Simulation summary

When rocksaline MgMoN2 is calculated with Boltzmann equation in r²SCAN, the proportion of κ_L due to wave-like phonon tunnelling at 300 K (Boltzmann equation, r2SCAN) is 0.0 %, the r2SCAN direction-averaged lattice thermal conductivity κ_L at 300 K is 54.7 W/mK, the lattice thermal conductivity anisotropy ratio κ_max/κ_min at 300 K (BTE, r2SCAN) is 2.22, the smallest principal value of the lattice thermal conductivity tensor at 300 K from the Boltzmann transport equation with r²SCAN is 30.16 W/mK and the mean relative phonon linewidth at 300 K (BTE, r2SCAN) is 0.4 %. We ran Boltzmann equation in r²SCAN on Li3WO3N (space group Pmn21, no. 31) and found that its proportion of κ_L due to wave-like phonon tunnelling at 300 K (Boltzmann equation, r2SCAN) is 3 %, its r2SCAN direction-averaged lattice thermal conductivity κ_L at 300 K is 12.7 W/mK, its lattice thermal conductivity anisotropy ratio κ_max/κ_min at 300 K (BTE, r2SCAN) is 1.63, its smallest principal value of the lattice thermal conductivity tensor at 300 K from the Boltzmann transport equation with r²SCAN is 9.98 W/mK and its mean relative phonon linewidth at 300 K (BTE, r2SCAN) is 1.5 %. When Sr2YTaO6 (space group P21/c, no. 14) is calculated with Boltzmann equation in r²SCAN, the proportion of κ_L due to wave-like phonon tunnelling at 300 K (Boltzmann equation, r2SCAN) is 16 %, the r2SCAN direction-averaged lattice thermal conductivity κ_L at 300 K is 3.14 W/mK, the lattice thermal conductivity anisotropy ratio κ_max/κ_min at 300 K (BTE, r2SCAN) is 1.11, the smallest principal value of the lattice thermal conductivity tensor at 300 K from the Boltzmann transport equation with r²SCAN is 3.02 W/mK and the mean relative phonon linewidth at 300 K (BTE, r2SCAN) is 3.1 %. When α-PbO2-type SnO2 is calculated with r2SCAN, the proportion of κ_L due to wave-like phonon tunnelling at 300 K (Boltzmann equation, r2SCAN) is 1 %, the r2SCAN anisotropy ratio (max/min) of the lattice thermal conductivity κ_L at 300 K is 1.3, the lattice thermal conductivity along the least conductive direction at 300 K (r2SCAN) is 24.66 W/mK, the r2SCAN average phonon linewidth-to-frequency ratio at 300 K is 0.7 %, the LTC in the direction of easiest heat flow at 300 K from the phonon Boltzmann equation at the r2SCAN level is 31.09 W/mK and the MFP below which phonons contribute 50% of κ_lat at 300 K (r²SCAN, BTE) is 94.3 nm. We ran Boltzmann equation in r²SCAN on KBeB3N4 (space group Pmc21, no. 26) and found that its proportion of κ_L due to wave-like phonon tunnelling at 300 K (Boltzmann equation, r2SCAN) is 4 %, its average κ_L at 300 K (BTE, r2SCAN) is 20.92 W/mK and its r2SCAN average phonon linewidth-to-frequency ratio at 300 K is 2.7 %. When RhF3 (space group R-3c, no. 167) is calculated with r2SCAN, the proportion of κ_L due to wave-like phonon tunnelling at 300 K (Boltzmann equation, r2SCAN) is 2 %, the r2SCAN anisotropy ratio (max/min) of the lattice thermal conductivity κ_L at 300 K is 1.6, the lattice thermal conductivity along the least conductive direction at 300 K (r2SCAN) is 21.90 W/mK, the r2SCAN average phonon linewidth-to-frequency ratio at 300 K is 1.7 %, the LTC in the direction of easiest heat flow at 300 K from the phonon Boltzmann equation at the r2SCAN level is 34.86 W/mK and the MFP below which phonons contribute 50% of κ_lat at 300 K (r²SCAN, BTE) is 64.8 nm. We ran Boltzmann equation in r²SCAN on Ba2LaGaO5 (space group Ama2, no. 40) and found that its proportion of κ_L due to wave-like phonon tunnelling at 300 K (Boltzmann equation, r2SCAN) is 42 %, its r2SCAN direction-averaged lattice thermal conductivity κ_L at 300 K is 1.31 W/mK, its lattice thermal conductivity anisotropy ratio κ_max/κ_min at 300 K (BTE, r2SCAN) is 1.08, its smallest principal value of the lattice thermal conductivity tensor at 300 K from the Boltzmann transport equation with r²SCAN is 1.27 W/mK and its mean relative phonon linewidth at 300 K (BTE, r2SCAN) is 4.9 %. We ran r2SCAN on Ta2O5 (space group Pmmn, no. 59) (temperature: 300) and found that its proportion of κ_L due to wave-like phonon tunnelling at 300 K (Boltzmann equation, r2SCAN) is 5 % and its proportion of heat-carrying phonon scattering due to four-phonon interactions in an r2SCAN BTE calculation at 300 K is 11 %. We ran Boltzmann equation in r²SCAN on LiCuO (space group I4/mmm) and found that its proportion of κ_L due to wave-like phonon tunnelling at 300 K (Boltzmann equation, r2SCAN) is 4 %, its average κ_L at 300 K (BTE, r2SCAN) is 7.61 W/mK, its lattice thermal conductivity anisotropy ratio κ_max/κ_min at 300 K (BTE, r2SCAN) is 1.25, its smallest principal value of the lattice thermal conductivity tensor at 300 K from the Boltzmann transport equation with r²SCAN is 6.51 W/mK, its mean relative phonon linewidth at 300 K (BTE, r2SCAN) is 2.3 % and its lattice thermal conductivity κ_L at 300 K with 20 nm grains (r2SCAN) is 2.9 W/mK. When LiLuMgN2 (space group P3m1, no. 156) is calculated with Boltzmann equation in r²SCAN, the proportion of κ_L due to wave-like phonon tunnelling at 300 K (Boltzmann equation, r2SCAN) is 5 %, the r2SCAN direction-averaged lattice thermal conductivity κ_L at 300 K is 8.5 W/mK, the lattice thermal conductivity anisotropy ratio κ_max/κ_min at 300 K (BTE, r2SCAN) is 3.76, the smallest principal value of the lattice thermal conductivity tensor at 300 K from the Boltzmann transport equation with r²SCAN is 3.00 W/mK and the mean relative phonon linewidth at 300 K (BTE, r2SCAN) is 1.5 %. We ran Boltzmann equation in r²SCAN on Na2Zn2O3 (space group P21/c) and found that its proportion of κ_L due to wave-like phonon tunnelling at 300 K (Boltzmann equation, r2SCAN) is 25 % and its average κ_L at 300 K (BTE, r2SCAN) is 2.14 W/mK. When Ruddlesden-Popper SrLa2Al2O7 is calculated with Boltzmann equation in r²SCAN, the proportion of κ_L due to wave-like phonon tunnelling at 300 K (Boltzmann equation, r2SCAN) is 8 %, the average κ_L at 300 K (BTE, r2SCAN) is 8.37 W/mK, the lattice thermal conductivity anisotropy ratio κ_max/κ_min at 300 K (BTE, r2SCAN) is 1.38, the smallest principal value of the lattice thermal conductivity tensor at 300 K from the Boltzmann transport equation with r²SCAN is 6.66 W/mK, the mean relative phonon linewidth at 300 K (BTE, r2SCAN) is 2.1 % and the lattice thermal conductivity κ_L at 300 K with 20 nm grains (r2SCAN) is 4.5 W/mK.